First-principles data

At the the study of adsorption in HSE06+D4 (starting from r2SCAN's structures) level, intermetallic Cu<sub>4</sub>Ag<sub>3</sub>(001) (I4/mmm, No. 139) (remark: on one of two sides that nearly tie) shows an E<sub>ads</sub>(COOH) − E<sub>ads</sub>(HCOO) (HSE06+D4) of 0.97 eV and a ΔE<sub>ads</sub>(HCOO) at the HSE06-D4 level of -1.05 eV.